Computed values

formula  space group  method  remark  ρ [g/cc]
La4CoAu  C2/c  r2SCAN  elastically unstable  7.23
AgRh5Se8  F-43m  r2SCAN  -  7.28